Relaxed structures from a DFT study of interstitial H near the interface of SiO2 on relaxed Si0.25Ge0.75(001)

They can include metastable forms and reference structures, such as a clean host or a free molecule. Learned potentials proposed many of the starting structures, and made any amorphous part.

A periodic cell (Ge70H5O72Si66, net moment 1 μB), relaxed in r2SCAN:
213
Lattice="11.2212 0 0 0 11.2212 0 0.0683 0.5976 30.4881" pbc="T T T"
O 11.195 0.337 0.446
O 5.448 9.283 0.443
Ge 6.643 1.194 0.46
Ge 1.68 7.491 0.457
O 3.603 11.053 0.49
Si 1.067 1.487 0.843
Si 4.772 4.869 0.754
Si 6.671 6.407 0.762
Si 10.071 10.437 0.824
Si 5.88 8.395 1.759
Si 2.81 0.347 1.861
Ge 5.653 2.951 1.906
Ge 11.018 3.121 1.934
Ge 2.887 5.882 1.869
Ge 0.071 8.669 1.927
Ge 8.305 0.224 2.005
Ge 8.397 5.696 2.214
Ge 4.19 1.619 3.335
Ge 1.409 4.46 3.256
Ge 4.264 7.328 3.292
Ge 7.039 9.859 3.33
Ge 1.555 10.037 3.307
Ge 9.689 1.68 3.412
Ge 9.857 7.265 3.364
Ge 7.035 4.225 3.519
Ge 5.592 0.113 4.703
Ge 0.017 0.204 4.681
Si 2.792 3.035 4.694
Ge 5.575 5.787 4.736
Ge 0.017 5.812 4.753
Si 8.476 8.621 4.786
Si 2.883 8.655 4.757
Si 8.434 2.98 4.945
Ge 1.424 1.627 6.1
Si 4.166 4.385 6.113
Ge 1.462 7.234 6.116
Ge 7.058 7.191 6.117
Si 9.855 10.013 6.117
Ge 7.013 1.515 6.169
Si 9.853 4.405 6.178
Si 4.218 10 6.153
Ge 2.83 0.186 7.526
Ge 0.019 3.003 7.547
Ge 5.58 2.982 7.512
Ge 2.822 5.782 7.537
Ge 0.018 8.625 7.528
Ge 5.625 8.608 7.523
Ge 8.45 5.784 7.556
Ge 8.464 11.357 7.556
Ge 4.201 1.599 8.985
Ge 9.84 1.584 8.973
Ge 7.039 4.348 8.959
Ge 1.437 4.371 8.983
Ge 4.219 7.203 8.958
Ge 9.824 7.218 8.979
Ge 1.446 9.989 8.979
Ge 7.05 9.966 8.978
Si 2.84 3.004 10.384
Si 8.459 2.976 10.358
Ge 5.604 5.76 10.362
Ge 11.21 5.753 10.379
Si 2.849 8.593 10.371
Si 8.426 8.598 10.377
Ge 5.629 11.387 10.382
Ge 11.239 11.383 10.401
Ge 1.445 7.162 11.743
Si 4.232 9.965 11.74
Si 9.802 9.963 11.728
Ge 1.462 1.612 11.784
Ge 7.078 1.603 11.773
Si 9.815 4.332 11.754
Si 4.208 4.373 11.755
Ge 7.024 7.186 11.755
Ge 5.65 3.054 13.148
Ge 8.419 5.722 13.125
Ge 11.173 8.542 13.08
Ge 2.898 11.38 13.143
Ge 11.235 3.008 13.2
Ge 2.821 5.719 13.193
Ge 5.579 8.572 13.179
Ge 8.476 11.362 13.17
Ge 1.387 9.945 14.418
Ge 9.828 7.078 14.546
Ge 4.335 1.602 14.565
Ge 9.84 1.59 14.619
Ge 4.137 7.182 14.633
Ge 7.08 9.914 14.572
Ge 1.443 4.338 14.715
Ge 6.998 4.46 14.668
Si 8.496 8.509 15.928
Si 2.655 8.58 15.926
Ge 0.074 11.332 15.95
Si 2.878 2.864 16.034
Si 8.426 3.011 15.966
Ge 5.751 11.364 15.988
Ge 11.237 5.806 16.132
Ge 5.569 5.914 16.139
Ge 3.769 10.359 17.026
Si 2.035 0.849 17.114
Si 10.305 9.482 17.097
Si 7.221 1.545 17.326
Si 0.831 7.811 17.282
Si 4.275 4.28 17.37
Ge 9.908 4.177 17.473
Si 7.067 7.366 17.456
H 10.933 3.129 17.934
O 8.438 0.878 18.242
O 7.748 6.228 18.39
Si 5.551 2.647 18.542
O 3.329 5.078 18.497
O 6.522 8.502 18.525
H 3.981 10.005 18.495
O 9.859 9.884 18.634
O 1.857 0.8 18.775
O 4.379 1.562 18.942
O 1.006 7.676 18.938
Si 8.885 5.446 19.229
Si 9.008 11.061 19.346
O 0.92 5.178 19.642
Si 2.95 1.559 19.703
O 2.336 3.029 19.846
Si 2.422 4.612 19.759
O 9.948 6.545 19.791
O 6.163 3.162 19.952
Si 0.327 6.645 19.994
Si 6.68 9.149 20.007
O 7.698 10.402 20.039
O 10.006 0.586 20.401
O 8.156 4.762 20.515
O 5.224 9.657 20.535
Si 6.712 4.224 21.02
O 5.624 5.415 21.13
O 7.217 8.055 21.098
O 3.204 0.957 21.163
O 3.018 5.115 21.161
O 4.006 7.487 21.37
O 0.657 7.028 21.523
Si 4.244 5.942 21.771
Si 4.443 8.982 21.796
Si 10.568 11.43 21.882
O 10.053 9.914 22.111
O 3.139 9.816 22.231
O 0.952 11.427 22.159
O 6.868 3.444 22.414
Si 2.561 11.331 22.369
Si 6.98 8.05 22.708
O 9.873 1.212 22.931
O 5.563 8.819 22.984
Si 0.55 6.888 23.127
O 6.944 6.527 23.244
O 4.186 5.736 23.378
O 8.156 8.79 23.509
Si 9.713 9.172 23.497
O 11.225 5.468 23.66
O 10.704 7.94 23.685
O 3.076 0.672 23.793
O 1.997 7.135 23.79
Si 6.598 3.01 23.943
O 5.221 2.197 24.11
O 9.792 3.485 24.143
Si 9.351 1.959 24.257
O 7.742 1.95 24.375
Si 3.21 6.361 24.519
Si 10.159 4.915 24.738
Si 7.238 5.902 24.716
O 9.971 10.143 24.726
O 6.638 4.391 24.819
Si 4.027 1.42 24.876
O 8.845 5.846 24.88
O 4.031 7.456 25.367
O 2.659 5.176 25.465
O 9.977 1.32 25.606
O 3.124 2.568 25.552
O 6.587 6.916 25.806
Si 10.432 11.035 25.954
O 4.603 11.606 26
O 10.785 4.741 26.225
O 0.819 10.969 26.165
Si 3.016 3.918 26.413
Si 5.245 7.614 26.422
O 5.433 9.184 26.787
O 4.411 4.212 27.18
Si 4.545 10.49 27.194
O 3.004 9.964 27.329
O 9.708 10.452 27.277
O 1.85 3.699 27.506
Si 1.704 10.894 27.528
Si 10.59 5.276 27.723
O 4.868 6.778 27.759
O 2.272 1.125 27.939
O 9.073 5.885 27.884
H 11.215 2.008 28.093
O 0.475 6.424 28.06
Si 5.087 5.238 28.22
O 6.668 4.879 28.265
Si 1.369 2.419 28.379
O 5.009 11.1 28.643
Si 10.341 9.949 28.67
O 0.711 10.328 28.679
O 10.285 8.369 28.938
O 10.717 4.19 28.955
Si 7.903 5.636 28.977
Si 0.165 7.276 29.426
H 7.418 2.366 29.724
O 4.439 5.07 29.688
O 7.338 6.994 29.683
O 1.705 2.712 29.934
O 9.506 10.642 29.856
O 8.521 4.677 30.161
Si 5.105 11.308 30.269
Si 10.144 4.709 30.438
O 10.613 6.279 30.474
H 2.76 9.125 30.464

A periodic cell (Ge70H5O72Si66, charge -1), relaxed in r2SCAN:
213
Lattice="11.2212 0 0 0 11.2212 0 0.0683 0.5976 30.4881" pbc="T T T"
O 10.621 5.555 0.136
O 5.686 9.187 0.332
O 10.959 0.331 0.364
Si 1.195 1.113 0.395
Ge 6.736 1.161 0.535
Ge 1.7 7.425 0.512
Si 4.818 4.801 0.749
Si 6.737 6.316 0.784
O 3.875 10.859 0.82
Si 9.749 4.381 0.873
Si 10.014 10.331 0.854
Si 5.963 8.33 1.719
Si 2.819 0.34 1.891
Ge 0.04 2.825 1.909
Ge 2.917 5.797 1.899
Ge 5.675 2.903 1.954
Ge 0.11 8.644 1.977
Ge 8.349 0.173 2.112
Ge 8.401 5.64 2.315
Ge 1.423 4.344 3.286
Ge 4.304 7.285 3.272
Ge 4.175 1.608 3.391
Ge 9.872 7.241 3.417
Ge 7.036 9.81 3.362
Ge 1.566 10.038 3.359
Ge 9.794 1.641 3.464
Ge 7.028 4.173 3.603
Ge 5.589 11.3 4.728
Ge 0.021 0.145 4.761
Si 2.827 3.031 4.769
Ge 0.049 5.754 4.762
Ge 5.582 5.753 4.778
Si 2.912 8.616 4.757
Si 8.491 8.593 4.829
Si 8.477 2.918 4.973
Ge 1.445 1.593 6.138
Ge 1.48 7.199 6.122
Ge 7.072 7.159 6.15
Ge 7.031 1.479 6.192
Si 4.188 4.373 6.176
Si 9.87 4.374 6.202
Si 4.227 9.963 6.177
Si 9.862 9.973 6.179
Ge 5.608 2.957 7.543
Ge 5.641 8.586 7.548
Ge 2.848 0.157 7.557
Ge 0.038 2.979 7.574
Ge 2.832 5.771 7.574
Ge 8.469 5.755 7.582
Ge 0.04 8.584 7.557
Ge 8.473 11.332 7.596
Ge 4.216 1.582 9.01
Ge 9.85 1.573 9.001
Ge 7.057 4.329 8.989
Ge 1.445 4.357 9.01
Ge 4.229 7.196 8.987
Ge 9.838 7.195 9.006
Ge 7.056 9.948 9.009
Ge 1.456 9.968 9.005
Si 2.853 2.995 10.403
Si 8.476 2.968 10.39
Ge 5.616 5.749 10.382
Ge 11.22 5.739 10.406
Si 2.862 8.587 10.399
Si 8.441 8.586 10.4
Ge 0.029 11.372 10.422
Ge 5.641 11.378 10.408
Si 9.809 9.963 11.749
Ge 1.469 1.611 11.8
Ge 7.086 1.599 11.795
Si 9.824 4.331 11.784
Si 4.216 4.368 11.775
Ge 1.453 7.158 11.761
Ge 7.034 7.18 11.773
Si 4.242 9.966 11.763
Ge 11.185 8.547 13.093
Ge 11.246 3.01 13.221
Ge 5.659 3.055 13.167
Ge 2.826 5.718 13.209
Ge 8.426 5.728 13.151
Ge 5.593 8.575 13.191
Ge 2.911 11.391 13.158
Ge 8.486 11.369 13.193
Ge 1.392 9.967 14.422
Ge 4.343 1.612 14.588
Ge 9.843 1.609 14.641
Ge 9.837 7.097 14.559
Ge 4.139 7.194 14.634
Ge 7.086 9.924 14.587
Ge 1.448 4.346 14.734
Ge 6.998 4.467 14.687
Si 8.515 8.537 15.941
Si 2.665 8.604 15.918
Si 8.427 3.029 15.993
Ge 0.088 11.359 15.96
Ge 5.76 11.37 16.008
Si 2.886 2.879 16.055
Ge 11.241 5.826 16.142
Ge 5.563 5.93 16.143
Ge 3.769 10.376 17.038
Si 2.045 0.868 17.139
Si 10.313 9.53 17.121
Si 7.214 1.562 17.347
Si 0.836 7.85 17.252
Si 4.263 4.313 17.389
Si 7.054 7.403 17.427
Ge 9.892 4.226 17.499
H 10.906 3.185 17.996
O 8.424 0.928 18.302
O 7.717 6.295 18.41
O 6.486 8.581 18.444
Si 5.553 2.687 18.549
O 3.285 5.101 18.5
H 3.962 10.018 18.508
O 9.91 9.972 18.665
O 1.868 0.816 18.803
O 1.033 7.731 18.903
O 4.369 1.637 19.006
Si 8.874 5.531 19.238
Si 9.018 11.11 19.393
Si 2.926 1.614 19.737
O 0.876 5.248 19.66
Si 2.367 4.651 19.759
O 9.938 6.651 19.764
O 2.261 3.068 19.851
O 6.26 3.189 19.92
Si 6.649 9.188 19.939
Si 0.319 6.741 19.966
O 7.717 10.393 20.047
O 9.963 0.652 20.491
O 8.158 4.869 20.545
O 5.21 9.739 20.477
Si 6.708 4.293 20.993
O 5.565 5.439 21.01
O 7.118 8.018 20.977
O 3.178 1.042 21.212
O 2.969 5.153 21.16
O 3.967 7.544 21.203
O 0.66 7.211 21.467
Si 4.215 6.016 21.673
Si 4.405 9.021 21.698
Si 10.552 11.512 21.972
O 3.104 9.845 22.16
O 10.031 10.003 22.192
O 0.943 11.483 22.206
O 6.827 3.531 22.4
Si 2.553 11.361 22.388
Si 6.905 8.002 22.587
O 5.51 8.803 22.892
Si 0.475 6.929 23.045
O 9.918 1.301 23.059
O 6.852 6.489 23.132
O 10.949 5.518 23.299
O 4.222 5.912 23.282
O 8.125 8.678 23.347
Si 9.634 9.166 23.503
O 10.734 8.027 23.715
O 3.115 0.615 23.829
O 1.896 6.987 23.792
Si 6.554 3.08 23.923
O 5.226 2.179 24.059
Si 9.369 2.003 24.412
O 7.763 2.124 24.385
O 9.983 3.475 24.488
Si 3.2 6.332 24.469
Si 10.126 5.059 24.619
Si 7.105 5.944 24.644
O 6.459 4.458 24.793
O 8.703 5.804 24.783
O 9.593 10.071 24.8
Si 4.1 1.362 24.888
O 2.851 5.002 25.288
O 3.89 7.418 25.441
O 9.787 1.2 25.749
O 3.21 2.444 25.672
O 6.481 7.033 25.682
O 10.972 5.433 25.934
Si 10.176 10.879 26.034
O 4.762 11.583 25.991
O 0.565 10.71 26.131
Si 3.232 3.884 26.381
Si 5.146 7.611 26.451
O 5.148 9.167 26.913
O 4.651 4.172 27.094
Si 4.466 10.608 27.277
O 9.513 10.269 27.38
O 2.853 10.522 27.407
O 2.134 3.894 27.528
Si 10.706 5.223 27.513
Si 1.352 11.081 27.517
O 1.167 1.455 27.646
O 4.987 6.697 27.773
O 10.848 3.651 27.901
O 9.206 5.714 27.898
Si 1.054 2.947 28.243
Si 5.252 5.156 28.226
O 6.823 4.78 28.319
O 0.591 6.131 28.277
Si 10.244 9.749 28.733
O 0.557 10.296 28.692
O 5.002 11.17 28.716
O 10.357 8.156 28.904
Si 8.097 5.462 29.052
Si 0.205 7.089 29.536
O 4.552 4.964 29.668
H 7.527 2.333 29.812
O 1.327 2.988 29.819
O 7.534 6.829 29.757
H 1.998 0.746 29.962
O 9.398 10.324 29.977
O 8.749 4.481 30.18
Si 5.24 11.26 30.354
H 2.765 9.054 30.467

A periodic cell (Ge70H5O72Si66, charge -1), relaxed in r2SCAN:
213
Lattice="11.2212 0 0 0 11.2212 0 0.0683 0.5976 30.4881" pbc="T T T"
H 2.65 8.452 0.038
O 10.5 5.645 0.156
O 3.495 0.034 0.378
Ge 6.671 1.162 0.508
Si 0.418 1.54 0.457
O 5.242 9.36 0.545
Ge 1.674 7.396 0.555
O 0.185 11.122 0.554
Si 4.817 4.813 0.729
Si 6.656 6.427 0.727
Si 10.107 10.19 0.896
Si 9.599 4.544 0.958
Si 2.581 0.6 1.677
Si 5.847 8.401 1.734
Ge 2.936 5.789 1.905
Ge 8.378 0.165 2.001
Ge 5.664 2.914 1.952
Ge 11.074 3.07 2.107
Ge 0.11 8.543 2.089
Ge 8.249 5.795 2.362
Ge 4.136 1.543 3.3
Ge 4.31 7.255 3.313
Ge 7.072 9.821 3.324
Ge 1.63 10.084 3.263
Ge 1.494 4.37 3.36
Ge 9.735 1.593 3.495
Ge 9.861 7.207 3.504
Ge 7.004 4.18 3.601
Ge 0.054 0.116 4.724
Si 2.906 8.64 4.731
Ge 5.602 11.307 4.678
Si 2.87 2.973 4.767
Ge 0.054 5.729 4.819
Ge 5.57 5.731 4.816
Si 8.485 8.606 4.847
Si 8.451 2.922 4.979
Ge 1.442 1.579 6.127
Ge 1.491 7.218 6.123
Si 4.248 9.962 6.148
Ge 7.011 1.475 6.191
Si 4.181 4.347 6.195
Si 9.87 4.343 6.224
Ge 7.067 7.16 6.157
Si 9.87 9.988 6.173
Ge 2.86 0.147 7.537
Ge 5.638 8.588 7.548
Ge 5.608 2.949 7.559
Ge 0.045 2.956 7.584
Ge 2.827 5.766 7.574
Ge 8.472 5.753 7.581
Ge 0.042 8.59 7.555
Ge 8.478 11.342 7.589
Ge 4.215 1.569 9.01
Ge 9.856 1.56 9.009
Ge 7.065 4.324 8.99
Ge 1.447 4.35 9.011
Ge 4.233 7.188 8.983
Ge 9.846 7.192 9.002
Ge 7.065 9.946 9.001
Ge 1.471 9.965 8.998
Si 2.859 2.989 10.402
Si 8.486 2.964 10.391
Ge 5.624 5.745 10.38
Ge 11.225 5.734 10.405
Si 2.87 8.58 10.396
Si 8.448 8.582 10.395
Ge 0.043 11.361 10.421
Ge 5.649 11.37 10.405
Si 9.821 9.953 11.745
Ge 1.478 1.605 11.8
Ge 7.094 1.594 11.79
Si 9.832 4.326 11.785
Si 4.226 4.361 11.771
Ge 1.462 7.151 11.757
Ge 7.043 7.175 11.769
Si 4.252 9.959 11.76
Ge 8.435 5.723 13.15
Ge 11.197 8.539 13.09
Ge 0.037 3.005 13.219
Ge 5.67 3.05 13.163
Ge 2.838 5.712 13.203
Ge 5.604 8.569 13.188
Ge 2.922 11.385 13.155
Ge 8.498 11.364 13.184
Ge 1.404 9.959 14.418
Ge 4.355 1.606 14.584
Ge 9.856 1.601 14.635
Ge 9.851 7.088 14.555
Ge 4.151 7.187 14.63
Ge 7.1 9.918 14.578
Ge 1.463 4.34 14.73
Ge 7.009 4.458 14.685
Si 8.531 8.533 15.93
Si 2.679 8.597 15.914
Si 8.442 3.02 15.988
Ge 0.101 11.351 15.955
Ge 5.774 11.363 16.001
Si 2.901 2.874 16.053
Ge 0.038 5.82 16.136
Ge 5.574 5.925 16.14
Ge 3.783 10.37 17.032
Si 2.057 0.862 17.131
Si 10.331 9.519 17.115
Si 7.231 1.55 17.339
Si 0.854 7.84 17.252
Si 4.278 4.308 17.391
Si 7.072 7.399 17.411
Ge 9.914 4.217 17.488
H 10.928 3.176 17.988
O 8.433 0.908 18.297
O 7.744 6.292 18.39
O 6.506 8.575 18.432
Si 5.573 2.68 18.54
O 3.304 5.085 18.514
H 3.977 10.015 18.503
O 9.927 9.956 18.66
O 1.882 0.808 18.796
O 1.056 7.72 18.903
O 4.382 1.634 18.988
Si 8.899 5.528 19.219
Si 9.035 11.094 19.386
Si 2.945 1.602 19.727
O 0.898 5.241 19.676
Si 2.385 4.635 19.772
O 9.96 6.646 19.755
O 2.275 3.052 19.863
O 6.283 3.171 19.914
Si 6.673 9.167 19.932
Si 0.339 6.736 19.97
O 7.741 10.37 20.051
O 9.989 0.643 20.473
O 8.18 4.865 20.522
O 5.234 9.713 20.476
Si 6.743 4.273 20.982
O 5.586 5.404 21.025
O 7.138 7.983 20.957
O 3.217 1.013 21.192
O 2.989 5.131 21.176
O 3.994 7.515 21.215
O 0.667 7.215 21.473
Si 4.239 5.988 21.688
Si 4.438 8.993 21.701
Si 10.589 11.508 21.95
O 3.144 9.825 22.17
O 10.047 10.009 22.186
O 0.98 11.457 22.177
O 6.91 3.509 22.381
Si 2.588 11.343 22.373
Si 6.939 7.961 22.568
O 5.551 8.769 22.887
O 9.984 1.315 23.035
O 6.89 6.451 23.123
Si 0.517 6.961 23.06
O 4.246 5.883 23.299
O 8.17 8.626 23.314
O 11.015 5.548 23.357
Si 9.653 9.169 23.493
O 10.788 8.069 23.735
O 3.142 0.621 23.81
O 1.952 7.04 23.777
Si 6.622 3.052 23.898
O 5.293 2.148 23.996
Si 9.435 2.004 24.393
O 7.827 2.097 24.377
O 10.029 3.483 24.475
Si 3.229 6.353 24.473
Si 7.154 5.914 24.636
Si 10.178 5.062 24.656
Si 4.149 1.376 24.841
O 6.521 4.422 24.778
O 8.751 5.804 24.798
O 9.542 10.086 24.783
O 2.823 5.055 25.32
O 3.944 7.436 25.429
O 3.285 2.5 25.592
O 9.88 1.204 25.724
O 6.526 6.997 25.675
O 10.997 5.393 25.999
O 0.593 10.627 26.031
Si 10.207 10.867 25.993
O 4.804 11.609 25.957
Si 3.268 3.908 26.359
Si 5.207 7.618 26.43
O 5.265 9.183 26.852
O 4.686 4.233 27.053
Si 4.525 10.594 27.212
O 2.915 10.411 27.277
O 9.578 10.29 27.366
Si 1.427 10.996 27.386
O 1.313 1.373 27.523
O 2.21 3.83 27.541
Si 10.747 5.124 27.573
O 5.02 6.742 27.776
O 10.934 3.541 27.902
O 9.248 5.613 27.965
Si 1.148 2.826 28.202
Si 5.258 5.194 28.218
O 6.823 4.803 28.331
O 0.618 6.009 28.384
O 0.66 10.287 28.62
Si 10.345 9.742 28.686
O 5.002 11.157 28.667
O 10.45 8.141 28.791
Si 8.086 5.471 29.085
O 4.534 4.989 29.646
Si 0.204 7.066 29.551
H 7.413 2.323 29.749
O 7.536 6.874 29.741
O 1.493 2.694 29.76
O 9.53 10.292 29.957
H 10.374 2.38 30.254
O 8.656 4.522 30.282
Si 5.02 11.388 30.312

A periodic cell (Ge70H5O72Si66, charge -1), relaxed in r2SCAN:
213
Lattice="11.2212 0 0 0 11.2212 0 0.0683 0.5976 30.4881" pbc="T T T"
O 10.541 5.562 0.103
H 2.605 8.474 0.123
O 11.082 0.381 0.334
O 5.359 9.269 0.444
O 3.564 11.091 0.447
Ge 6.681 1.128 0.511
Ge 1.597 7.427 0.6
Si 10.191 10.226 0.601
Si 4.786 4.809 0.733
Si 0.964 1.48 0.783
Si 6.675 6.368 0.758
Si 9.633 4.482 0.902
Si 5.873 8.366 1.719
Si 2.73 0.339 1.812
Ge 8.431 0.072 1.91
Ge 5.647 2.895 1.915
Ge 2.891 5.792 1.887
Ge 11.06 3.022 2.108
Ge 11.204 8.597 2.09
Ge 8.301 5.714 2.352
Ge 4.148 1.569 3.324
Ge 4.29 7.245 3.289
Ge 7.074 9.823 3.292
Ge 1.546 9.996 3.332
Ge 1.452 4.38 3.352
Ge 9.685 1.54 3.46
Ge 9.822 7.197 3.533
Ge 6.987 4.147 3.588
Ge 0.015 0.128 4.743
Si 2.905 8.602 4.749
Ge 5.586 11.275 4.67
Si 2.816 2.972 4.766
Ge 0.024 5.719 4.83
Ge 5.558 5.72 4.792
Si 8.433 8.591 4.853
Si 8.437 2.891 4.962
Ge 1.418 1.568 6.143
Ge 1.465 7.199 6.133
Ge 6.987 1.46 6.179
Si 4.164 4.339 6.176
Si 9.842 4.321 6.222
Ge 7.032 7.144 6.165
Si 4.227 9.949 6.155
Si 9.841 9.962 6.171
Ge 5.586 2.937 7.548
Ge 2.839 11.355 7.544
Ge 0.017 2.946 7.593
Ge 8.449 5.737 7.579
Ge 2.813 5.751 7.571
Ge 0.017 8.577 7.56
Ge 5.612 8.572 7.558
Ge 8.45 11.324 7.583
Ge 9.827 1.545 9.009
Ge 4.197 1.56 9.009
Ge 1.427 4.341 9.012
Ge 7.04 4.312 8.988
Ge 4.207 7.175 8.991
Ge 9.822 7.176 9.004
Ge 7.043 9.932 9.005
Ge 1.446 9.953 9.002
Si 2.839 2.979 10.402
Si 8.461 2.954 10.39
Ge 5.604 5.734 10.382
Ge 11.206 5.726 10.409
Si 2.845 8.569 10.401
Si 8.429 8.57 10.398
Ge 5.63 11.362 10.406
Ge 11.239 11.351 10.424
Si 9.8 9.943 11.749
Ge 1.457 1.596 11.8
Ge 7.074 1.587 11.794
Si 9.812 4.316 11.785
Si 4.205 4.352 11.774
Ge 1.439 7.143 11.765
Ge 7.023 7.166 11.773
Si 4.23 9.95 11.761
Ge 11.176 8.533 13.098
Ge 5.651 3.044 13.168
Ge 11.238 2.998 13.22
Ge 2.82 5.705 13.208
Ge 8.418 5.715 13.151
Ge 5.584 8.563 13.19
Ge 2.902 11.377 13.157
Ge 8.48 11.358 13.187
Ge 1.386 9.954 14.425
Ge 4.335 1.599 14.587
Ge 9.84 1.594 14.641
Ge 9.831 7.081 14.561
Ge 4.133 7.182 14.634
Ge 7.08 9.916 14.581
Ge 1.443 4.333 14.732
Ge 6.992 4.455 14.688
Si 8.512 8.532 15.931
Si 2.663 8.593 15.92
Si 8.427 3.018 15.99
Ge 0.086 11.347 15.966
Ge 5.757 11.362 16.007
Si 2.881 2.868 16.054
Ge 11.244 5.816 16.141
Ge 5.56 5.925 16.144
Ge 3.769 10.366 17.04
Si 2.044 0.859 17.144
Si 10.313 9.511 17.12
Si 7.219 1.55 17.345
Si 0.841 7.835 17.264
Si 4.262 4.304 17.384
Si 7.055 7.406 17.42
Ge 9.9 4.214 17.491
H 10.913 3.171 17.988
O 8.429 0.907 18.291
O 7.741 6.297 18.384
O 6.491 8.577 18.446
Si 5.558 2.683 18.54
O 3.294 5.085 18.506
H 3.965 10.006 18.509
O 9.901 9.944 18.661
O 1.877 0.808 18.808
O 1.05 7.717 18.913
O 4.378 1.629 18.993
Si 8.892 5.535 19.218
Si 9.024 11.095 19.388
Si 2.942 1.602 19.739
O 0.892 5.237 19.675
Si 2.382 4.638 19.772
O 9.957 6.648 19.752
O 2.276 3.055 19.863
O 6.253 3.213 19.905
Si 6.659 9.176 19.946
Si 0.334 6.73 19.982
O 7.721 10.388 20.052
O 9.989 0.641 20.462
O 8.17 4.878 20.518
O 5.219 9.715 20.493
Si 6.719 4.315 20.972
O 5.582 5.465 21.007
O 7.141 8.002 20.971
O 3.217 1.023 21.205
O 2.991 5.139 21.171
O 3.96 7.537 21.258
O 0.659 7.188 21.489
Si 4.23 6.005 21.698
Si 4.429 9.01 21.733
Si 10.584 11.504 21.945
O 3.143 9.851 22.208
O 10.082 9.985 22.151
O 0.976 11.492 22.19
O 6.858 3.564 22.375
Si 2.583 11.37 22.399
Si 6.952 7.985 22.585
O 5.555 8.78 22.905
O 9.935 1.292 23.018
O 6.916 6.473 23.138
Si 0.518 6.947 23.082
O 4.25 5.859 23.307
O 8.181 8.665 23.322
O 11.029 5.534 23.402
Si 9.678 9.185 23.487
O 10.792 8.064 23.741
O 3.144 0.657 23.829
O 1.959 7.019 23.788
Si 6.578 3.1 23.889
O 5.179 2.316 24.005
O 7.709 2.028 24.292
Si 9.322 1.995 24.343
O 9.83 3.508 24.354
Si 3.226 6.31 24.485
Si 10.146 5.038 24.666
Si 7.194 5.955 24.657
O 9.601 10.149 24.737
O 6.602 4.449 24.803
O 8.793 5.903 24.847
Si 4.144 1.419 24.864
O 2.801 4.994 25.303
O 3.936 7.38 25.456
O 9.755 1.269 25.714
O 3.24 2.436 25.725
O 6.534 7.027 25.682
O 0.632 10.933 25.879
O 4.94 11.66 25.899
O 10.986 5.179 26.029
Si 10.224 10.956 25.961
Si 3.231 3.895 26.402
Si 5.207 7.625 26.432
O 5.248 9.2 26.81
O 4.661 4.259 27.052
O 2.961 10.58 27.091
Si 4.571 10.647 27.138
O 9.693 10.293 27.313
Si 1.456 11.1 27.271
O 2.191 3.878 27.61
Si 10.744 5.129 27.624
O 1.299 1.422 27.725
O 5.046 6.764 27.794
O 9.229 5.612 27.961
O 10.956 3.606 28.177
Si 5.25 5.207 28.217
O 6.806 4.78 28.328
O 0.579 6.159 28.3
Si 1.182 2.884 28.371
O 0.757 10.164 28.356
O 5 11.158 28.633
Si 10.399 9.835 28.746
O 10.327 8.215 28.924
Si 8.074 5.441 29.078
Si 0.154 7.136 29.54
O 4.52 5.003 29.644
H 7.37 2.324 29.742
O 7.523 6.827 29.762
O 9.303 10.563 29.757
O 1.598 2.819 29.925
O 8.659 4.47 30.256
H 0.112 9.957 30.302
Si 5.088 11.32 30.277
